Within PET-OMAD-S (machine-learned potential), AlIn2ScN4 (space group R-3m, #166) is found to have a lowest optical phonon at the zone centre (negative if imaginary) of 96.22 cm⁻¹, a mean lattice thermal conductivity at 300 K of 6.879 W/(m K), a lattice thermal conductivity across the c axis at 300 K of 7.532 W/(m K), a lattice thermal conductivity along the c axis at 300 K of 5.574 W/(m K) and a mean lattice thermal conductivity at 300 K with a single isotope of each element of 6.884 W/(m K).
Within evGW+BSE, monobromosilane (space group Cmc2_1, #36) (at 3 GPa) is found to have a binding energy of the lowest direct exciton of 0.815 eV, an energy of the lowest bright exciton of 7.072 eV and a refractive index at 589 nm with excitons of 1.840.
Within DFT-HSE06, MgZn3Se3Te (space group P3m1) (+0.5% biaxial strain in the (11-20) plane) is found to have a calculated smallest direct gap of 1.461 eV, an energy relative to the unstrained cell of 0.383 meV/atom and a mean in-plane stress, positive in tension of 0.481 GPa.
Within SOGGA, CsHF (space group C2/m, #12) (remark: without LO-TO splitting) is found to have a highest zone-center phonon of 3958 cm-1.
Within rVV10, TaNaOCl4 (space group C2, #5) (-2.4% biaxial strain in the (100) plane, other dimensions held) is found to have a lowest optical phonon at the zone centre (negative if imaginary) of 30.19 cm⁻¹.
Zn4AgIr2 (space group Cmmm, #65) was studied in DFT-r2SCAN, where its formation energy equals -0.23 eV/atom.
ordered ZnS0.6Te0.4 (space group C2, #5) was studied in DFT-PBEsol, where its hole mass (harmonic mean over directions) equals 0.309 m_e, its shear modulus (Hill average) equals 29.75 GPa, its Young's modulus (Hill average) equals 77.41 GPa, its highest zone-centre vibration of the computed cell equals 312.8 cm⁻¹, its Poisson's ratio (Hill average) equals 0.301 and its longitudinal speed of sound in a polycrystal equals 4.553 km/s.
Within DFT-PBEsol, ScKGeBr3Cl3 (space group P1, #1) (remark: doubtful) is found to have an electron effective mass of 8.36 m_e.
Within DFT-r2SCAN, body-centered tetragonal indium metal (-1.5% biaxial strain in the (100) plane) (remark: doubtful) is found to have an energy relative to the unstrained cell of 3.006 meV/atom.
Within PBEsol+DMFT, RhBaSiO6 (space group P312, #149) is found to have a calculated band gap of 0.00 eV.
Within DFT (LDA), Cu2ScGaS4 (space group I-4) is found to have a formation energy of -0.97 eV/atom.
Within rVV10, TeAsBr (space group P3m1, #156) is found to have a bulk modulus of 32 GPa.
Within DFT-PBEsol, V2TaC3 (space group P-6m2, #187) is found to have a lowest optical phonon at the zone centre (negative if imaginary) of 56.07 cm⁻¹.
Within DFT-r2SCAN, ZnPtMg (space group Amm2, #38) is found to have a formation energy of -0.61 eV/atom.
Within MACE-MPA-0 (machine-learned potential), ordered Sn0.625Ge0.375 (space group P1, #1) (remark: without LO-TO splitting) is found to have a highest zone-center phonon of 196 cm-1.
Within DFT-r2SCAN, GaZnPtRh (space group Pmmm, #47) is found to have a density of states within about 0.2 eV of the Fermi level of 0.232 states/eV per atom, a Drude plasma energy (mean over directions) of 5.018 eV and a resistivity times mean free path, ρλ (mean over directions) of 16.78 10⁻¹⁶ Ω m².
Within rVV10, CdI2-type titanium(IV) telluride (+1.5% uniaxial strain along [1-100]) is found to have a lowest optical phonon at the zone centre (negative if imaginary) of 94.92 cm⁻¹.
IrSrGe2 (space group R-3m, #166) (+0.75% biaxial strain in the (0001) plane) was studied in DFT-PBEsol, where its density of states within about 0.2 eV of the Fermi level equals 0.623 states/eV per atom, its mean Fermi velocity equals 4.084 10⁵ m/s, its energy relative to the unstrained cell equals 1.545 meV/atom and its mean in-plane stress, positive in tension equals 1.633 GPa.
Within GW (G0W0 from HSE06), AlLaCl6 (space group Fm-3m, #225) (remark: doubtful: the k-points may have missed a band edge, or a crossing of bands) is found to have a calculated band gap of 7.52 eV.
dibismuth tetroxide (space group C2/c, #15) was studied in r2SCAN+D4 (remark: without LO-TO splitting), where its highest zone-center phonon equals 661 cm-1.
BaSrTa2N2O4 (space group I4mm) was studied in HLE16, where its electron effective mass equals 0.60 m_e.
Within DFT-r2SCAN, Ga4CdMgO8 (space group F-43m, #216) is found to have a density of 5.907 g/cm³, a mean distance to the nearest neighbour of 2.003 Å, a lattice constant a of 8.487 Å and a mean distance from the Ga site to its 6 nearest neighbours of 2.004 Å.
NiSn4 (space group I4/mmm) (-1.2% biaxial strain in the (001) plane) was studied in DFT-PBEsol (remark: doubtful), where its energy relative to the unstrained cell equals 3.224 meV/atom.
Within optB86b-vdW, BiSb3S4Te2 (space group Pm, #6) is found to have a formation energy of -0.26 eV/atom.